Calculated properties

## low-density a-InGaZnO4 (ρ = 4.75 g/cm³), O atom (bonded to 1 In, 1 Ga and 1 Zn; to 2 In, 1 Ga and 1 Zn without the defect; 3.28 Å from the defect) at an O vacancy holding one H (charge -1; as H on metal; the missing O was bonded to 3 In; nearest metals In at 2.0 Å, In at 2.6 Å, In at 2.9 Å, Zn at 3.1 Å and In at 3.6 Å)
LAK on r2SCAN geometries results
remark: such values missed their lab check; a learned potential made the glass; metals trap two of the electrons, and in HSE06 such forms are almost never as stable as charge +1; the sign means little, as η is near 1
C_Q(¹⁷O): 3.12 MHz

## amorphous In-Ga-Zn-O (In:Ga:Zn = 1:3:2), O atom (bonded to 2 Ga and 1 Zn at 1.85 to 2.03 Å), pristine, quenched model 7
LAK on r2SCAN geometries results
remark: such values missed their lab check; a learned potential made the glass; the sign means little, as η is near 1
C_Q(¹⁷O): 4.60 MHz